First-principles data

orthorhombic HgInPSe (Pmn2$_1$, no. 31) by r2SCAN -> atomic volume 27.4 Å3/atom
orthorhombic N$_2$SnZn (Pna2$_1$, no. 33) by PBEsol -> total magnetic moment per atom 0.00 μ_B/atom